DFT results

interstitial H near the interface of SiO2 on 4H-SiC(1-100), 0.9 Å into the amorphous SiO2 from interface 1, bonded to 1 O at charge +1, bonded to 1 O at charge -1 by HSE06 (remark: one site in one model; a metastable level; the H stays a proton, with its electrons on the stack's own atoms; this method missed its lab check) => Et − Ev (0/-1), a-SiO₂ 3.83 eV, (0/-1) charge transition level below the CBM of amorphous SiO₂ 3.64 eV
Si vacancy near the interface of SiO2 on Si(001) under 1.5% biaxial compression, 2.1 Å into the Si from interface 1, at a site bonded to 4 Si by HSE06 (remark: one site in one model; this method missed its lab check) => Et − Ev (0/-1), a-SiO₂ 4.16 eV, (0/-1) charge transition level below the CBM of amorphous SiO₂ 3.31 eV, (-1/-2) charge transition level above the Si VBM 0.94 eV, E_CBM(Si) − ε(-1/-2) 0.00 eV, Et − Ev (-1/-2), a-SiO₂ 4.48 eV, (-1/-2) charge transition level below the CBM of amorphous SiO₂ 2.99 eV
hydrogen interstitial close to the amorphous SiO₂/amorphous InGaZnO₄ interface, 6.0 Å into the amorphous SiO2 from interface 2, bonded to 1 O at charge +1, bonded to 1 Si at charge -1 by HSE06 (remark: one site in one model; one charge is only metastable; its depth differs with its charge; this method missed its lab check) => Et − Ev (+1/-1), a-SiO₂ 5.41 eV, (+1/-1) charge transition level below the CBM of amorphous SiO₂ 2.07 eV, Et − Ev (0/-1), a-InGaZnO₄ 3.10 eV, (0/-1) charge transition level below the CBM of amorphous InGaZnO₄ -0.47 eV, Et − Ev (0/-1), a-SiO₂ 3.85 eV, (0/-1) charge transition level below the CBM of amorphous SiO₂ 3.62 eV
H interstitial at the SiO₂/Si₀.₇₅Ge₀.₂₅(001) interface (Si₀.₇₅Ge₀.₂₅ strained to Si), 0.9 Å into the Si0.75Ge0.25 from interface 2, bonded to 2 Si at charge +1, bonded to 1 Si at charge -1 by HSE06 (remark: one site in one model; a metastable level; this method missed its lab check) => Et − Ev (0/-1), a-SiO₂ 4.81 eV, (0/-1) charge transition level below the CBM of amorphous SiO₂ 2.66 eV
O vacancy near the interface of orthorhombic Hf₀.₅Zr₀.₅O₂(100) on amorphous SiO₂, 3.0 Å into the amorphous SiO2 from interface 1, at a site bonded to 2 Si by HSE06 (remark: one site in one model; a metastable level; this method missed its lab check) => Et − Ev (+1/0), a-SiO₂ 2.38 eV, (+1/0) charge transition level below the CBM of amorphous SiO₂ 5.09 eV
vacant O site near the boundary between SiO₂ and GaN(11̄00), 3.5 Å into the amorphous SiO2 from interface 2, at a site bonded to 2 Si by HSE06 (remark: one site in one model; a metastable level; this method missed its lab check) => Et − Ev (+1/0), a-SiO₂ 2.70 eV, (+1/0) charge transition level below the CBM of amorphous SiO₂ 4.77 eV
near-interface H interstitial in the m-HfO₂(001)/a-SiO₂ stack, 0.5 Å into the amorphous SiO2 from interface 2, bonded to 1 O at charge +1, bonded to 2 Hf at charge -1 by HSE06 (remark: one site in one model; a metastable level; the H stays a proton, with its electrons on the stack's own atoms; this method missed its lab check) => Et − Ev (0/-1), a-SiO₂ 3.95 eV, (0/-1) charge transition level below the CBM of amorphous SiO₂ 3.52 eV
O vacancy in the near-interface region of SiO₂ on strained Si₀.₅Ge₀.₅(001) (matched to Si), 0.7 Å into the amorphous SiO2 from interface 2, at a site bonded to 2 Si by HSE06 (remark: one site in one model; one charge is only metastable; includes a wider rearrangement of the stack; the carrier is trapped on other atoms nearby; not converged with the cell's size; this method missed its lab check) => Et − Ev (-1/-2), a-SiO₂ 5.56 eV, (-1/-2) charge transition level below the CBM of amorphous SiO₂ 1.91 eV
an O vacancy near the interface of SiO2 on Si3N4, 0.4 Å into the amorphous SiO2 from interface 1, at a site bonded to 2 Si by HSE06 (remark: one site in one model; the carrier is trapped on other atoms nearby; this method missed its lab check) => Et − Ev (-1/-2), a-SiO₂ 6.23 eV, (-1/-2) charge transition level below the CBM of amorphous SiO₂ 1.24 eV